Calculated properties

Compound; Symmetry; Case; Functional; Remark; Result
fourth transition state in the aqueous cleavage of the In-P bond of In(OH)2(H2O)-PH2 (a cluster model of InP) by acetic acid; -; "3 further explicit waters, etchant at 1 mol/L, a path on which the metal first binds the new group; at this point: In-P breaks"; B3LYP-D4/C-PCM; -; "In-P bond distance (bond to the leaving group) 3.770 angstrom; absolute value of the imaginary frequency 42 cm⁻¹"
wurtzite GaN; P63mc; Li on Ga's site, in its lowest form at each charge; HSE; not checked against measurements; "shift of the defect formation energy on -1.5% hydrostatic volume change, q = -1, Fermi level pinned at the valence band maximum 44 meV; shift of the defect formation energy on +1.5% hydrostatic volume change, q = -1, Fermi level pinned at the valence band maximum -53 meV; formation enthalpy change of the defect in charge state -1 with -2% equibiaxial strain in the (001) plane, Fermi energy at the valence-band edge 81 meV; formation enthalpy change of the defect in charge state -1 with +2% equibiaxial strain in the (001) plane, Fermi energy at the valence-band edge -278 meV; E_form(ε = -1%) − E_form(ε = 0), uniaxial σ ∥ [100], q = -1, E_F = E_V, lowest-energy orientation -21 meV; E_form(ε = +1%) − E_form(ε = 0), uniaxial σ ∥ [100], q = -1, E_F = E_V, lowest-energy orientation -58 meV"
tetragonal perovskite barium titanate; -; S_{O} defect, site 1b, first coordination shell 2 × Ti, average site–Ti distance 2.05 Å; HSE; "the perfect host is probably unstable at 0 K; this charge state isn't settled"; "d_NN(S–O) at q = +4 1.57 angstrom; magnitude of the S displacement from its lattice site for defect charge +4 0.11 angstrom; d_NN(S–O) at q = +2 1.68 angstrom; magnitude of the S displacement from its lattice site for defect charge +2 0.18 angstrom; d_NN(S–Ti) at q = 0 2.28 angstrom; magnitude of the S displacement from its lattice site for defect charge 0 0.09 angstrom"
amorphous InGaZnO4 of low density (5.24 g/cm³); -; "Ga atom (neighbours O at 1.80, 1.86 and 1.88 Å; H at 1.64 Å; nearest metal Zn at 2.98 Å; 1.64 Å from the defect) at an O vacancy holding two H (charge 0; as two H on metals; the missing O was bonded to 2 Ga and 1 Zn; nearest metals Ga at 1.7 Å, Ga at 1.9 Å, Zn at 3.4 Å, In at 3.9 Å and Ga at 4.1 Å)"; r²SCAN; "not checked against measurements; a learned potential made the glass; with the core hole its sign may differ"; "initial-state chemical shift of the Ga 1s binding energy from its mean in the defect-free film 0.36 eV; initial-state Ga 1s core-level binding energy shift relative to the same atom in the defect-free structure 0.75 eV"
gas-phase dissociative ionization e⁻ + AlF3(NCMe) → AlF3 + MeCN⁺ + 2 e⁻; -; NCMe: acetonitrile; CCSD(T)//ωB97X-D3(BJ); not checked against measurements; thermodynamic threshold energy at 0 K 13.47 eV
gas-phase reaction SiH2Br2 + NH3 → SiH2Br(NH2) + HBr; -; -; transition-state theory on r2SCAN-D4//PBE0-D3(BJ); "not checked against measurements; the saddle lies below the separated products; the barrier from the reactants' complex may be much higher"; "log10(k_obs/s⁻¹) under pseudo-first-order conditions, 100 Pa co-reactant, 200 °C 0.9; log10(k_obs/s⁻¹) under pseudo-first-order conditions, 100 Pa co-reactant, 300 °C 1.2; log10(k_obs/s⁻¹) under pseudo-first-order conditions, 100 Pa co-reactant, 400 °C 1.3"
Ge; Fd-3m; in uniaxial strain normal to (111), lateral lattice held; r²SCAN; -; min. phonon freq. (15% tensile strain, small-supercell q-points, excl. Γ acoustic modes, imaginary if < 0) 2.19 THz
gas-phase dissociation GaMe3(OMe2)⁻ (in loosely held pieces) → GaMe2(OMe2) + CH3⁻; -; -; ωB97M-V//ωB97X-D3(BJ); "not checked against measurements; the ion is at best metastable; a dipole-bound anion wouldn't show in this basis"; 0 K dissociation energy 2.75 eV
bixbyite indium oxide; -; Ni_{In} defect, charge -1, spin 1, on the In site with 6 O at a mean 2.18 Å, about S6 symmetry, nucleus: In with 6 O at 2.15 to 2.23 Å, 3.3 Å from the atom with the most spin, mean of 6 alike; r2SCAN on HSE06 geometries; the isotropic part lacks core polarization; "isotropic part of the ¹¹⁵In hyperfine interaction -15.8 MHz; ¹¹⁵In dipolar hyperfine coupling T (A∥ = A_iso + 2T) -0.31 MHz"
gas-phase oxidative addition NbCp(CO)3 + H2 → NbH2Cp(CO)3; -; -; transition-state theory with Eckart tunneling on ωB97M-V//ωB97X-D3(BJ); "this method missed its lab check on rates; in ωB97M-V at 300 °C it's limited by collisions, so only an upper bound; overstated, as the saddle lies below the reactants; may be far slower at low pressure"; "log10 rate constant (cm3 molecule-1 s-1, 100 °C, high-P limit) -8.8; log10 rate constant (cm3 molecule-1 s-1, 200 °C, high-P limit) -8.8; log10 rate constant (cm3 molecule-1 s-1, 300 °C, high-P limit) -8.7; log10 rate constant (cm3 molecule-1 s-1, 400 °C, high-P limit) -8.7"
Si(111) with one Si-H bond per outermost atom, of which 5.2 per nm² are converted to Si-F; -; recoil ejection of SiF from the surface, SiF recoiling as a unit along the outward normal, bound to the surface by 3 Si–Si bonds, its Si initially 1.62 Å below the uppermost atom, 1.15 nm² supercell at 0 K; r2SCAN+rVV10 on r2SCAN geometries; the same calculation in r2SCAN missed its lab check on differences between elements' cohesive energies; unrelaxed removal energy of neutral SiF (all atoms fixed) 6.36 eV
gas-phase dissociative electron attachment e⁻ + RuMe2 → RuMe + CH3⁻; -; -; CCSD(T)//ωB97X-D3(BJ); not checked against measurements; thermodynamic threshold energy at 0 K 2.27 eV